First-principles data

formula  symmetry  system  theory  remark  result
V2WRu3Si3  Amm2  -  r2SCAN  doubtful: the average over energy may be far from the value at the Fermi level itself, and can even change the other way  electronic density of states near the Fermi level (within about 0.2 eV) 0.872 states/eV per atom
rhombohedral Ge3Sn4C3  R3m, No. 160  -  BLYP  -  electronic density of states near the Fermi level (within about 0.2 eV) 0.325 states/eV per atom
Sc2PBi  P63/mmc  -  HISS+SOC  -  electronic density of states near the Fermi level (within about 0.2 eV) 0.229 states/eV per atom
tetragonal Cu4KS3  P4/mmm, No. 123  -1% biaxial strain in the (001) plane  HSE06  -  electronic density of states near the Fermi level (within about 0.2 eV) 0.335 states/eV per atom; strain-induced change in total energy 0.905 meV per atom; average in-plane stress (tensile positive) -0.905 GPa
rhombohedral CrP2Se6  R3, No. 146  -3% biaxial strain in the (0001) plane  rev-vdW-DF2  -  electronic density of states near the Fermi level (within about 0.2 eV) 0.498 states/eV per atom; spin polarization near E_F 68.80 %; highest spin moment of any atom 2.533 μB; strain-induced change in total energy 11.60 meV per atom; average in-plane stress (tensile positive) -2.631 GPa
rhombohedral TlAgO2  R-3m, No. 166  -  r²SCAN+D3(BJ)  -  electronic density of states near the Fermi level (within about 0.2 eV) 0.221 states/eV per atom; average Fermi velocity 2.115 10⁵ m/s
tetragonal Pd7Ta  I4/mmm, No. 139  -  r2SCAN  -  electronic density of states near the Fermi level (within about 0.2 eV) 0.407 states/eV per atom
hexagonal NiS2  P63mc, No. 186  -  rVV10  -  electronic density of states near the Fermi level (within about 0.2 eV) 0.386 states/eV per atom; shear modulus (VRH average) 22.95 GPa; E_VRH 60.66 GPa; elastic modulus C11 165.7 GPa; elastic modulus C12 63.67 GPa; elastic modulus C13 26.97 GPa